Simulation summary

ligand redistribution GeH4(g) + Al(C2H5)3(g) → GeH3CH2CH3(g) + AlH(C2H5)2(g) by CCSD(T)//ωB97X-D3(BJ) (remark: not checked against measurements) => enthalpy change of the reaction at 298 K 5.2 kJ mol⁻¹
ligand redistribution SiH3I(g) + AlH3(g) → SiH4(g) + AlH2I(g) by r2SCAN-D4//ωB97X-D3(BJ) (remark: not checked against measurements) => enthalpy change of the reaction at 298 K -78.4 kJ mol⁻¹